Simulation summary

The H_i–H_i pair in α-germanium (at the measured lattice, charge 0) was studied in r2SCAN, where its mean Bader charge on 4 Ge atoms at 2.5 Å from the defect centre equals 0.03 e, its mean Bader charge on 3 Ge atoms at 2.8 Å from the defect centre equals 0.01 e, its mean Bader charge on 3 Ge atoms at 2.9 Å from the defect centre equals 0.01 e, its mean Bader charge on 4 Ge atoms at 4.7 Å from the defect centre equals 0.00 e and its mean Bader charge on 4 Ge atoms at 4.9 Å from the defect centre equals -0.01 e.